Calculated properties

| Crystal | Theory | Remark | Dissociation energy D_0 [eV] |
|---|---|---|---|
| the gas-phase dissociation BMe2(NH3)⁻ (in loosely held pieces) → BMe(NH3) + CH3⁻ | ωB97M-V//ωB97X-D3(BJ) | not checked against measurements; the ion is at best metastable; a dipole-bound anion wouldn't show in this basis | 3.13 |
| gas-phase cleavage of GaH2(NH2)⁺ into GaH2 and NH2 with charge retention on NH2 | ωB97M-V//ωB97X-D3(BJ) | not checked against measurements | 5.91 |